Calculations on GeTeS in P21/c with r2SCAN+rVV10 yield a mass per unit volume of 4.46 g cm⁻³, a formation energy ΔE_cp relative to the most competing phases of 11 meV atom⁻¹ and a cohesive energy (E_coh) of 3.43 eV atom⁻¹. In the lab, GeTeS (α) shows a density of 5.1 g/cm³. Calculations on Sr3SbN in P63/mmc (wavelength: 980, thickness: 1500, diameter: 30, bias: 3, gap: HSE06, bands: semilocal) with a photodiode's simulation (drift-diffusion, with HSE06's gap and AMSET on r2SCAN's bands) yield a QE at 980 nm of 0.00 % and a bandwidth-efficiency product of 0.00 GHz.